Simulation summary

| Formula | Space group | System | Method | Remark | Substitution energy [eV] |
|---|---|---|---|---|---|
| KCdSb | P4/nmm | In substitutional on Cd, 1 in 8 | SevenNet-0 (machine-learned potential) | - | 0.2 |
| Cu₄InAu₃Sn₄ | P4mm | Cd substitutional on Au (site 3 of 3), 1 in 6 | PBE | - | 0.4 |
| GeSiC₂ | P-6m2 | Ga substitutional on Ge, 1 in 9 | PBEsol+D3(BJ) | doubtful: it includes the strain energy of another functional's geometry | 1.5 |
| Li₂MgBi | P4/mmm | Sb substitutional on Bi, 1 in 8 | PBE | - | -0.3 |
| Hf₂Ti₃N₅ | C2/m | C substitutional on N (site 1 of 3), 1 in 15 | AM05 | doubtful: it includes the strain energy of another functional's geometry | 2.0 |
| PtPdSi | F-43m | Au substitutional on Pd, 1 in 8 | PBE | doubtful | 1.3 |
| SrSi2 | P4132 | Ge substituting for Si, 1 in 16 | r2SCAN | - | -0.1 |
| GeSiS4 | I-4 | Cl substituting for S, 1 in 20 | PBEsol | - | 0.4 |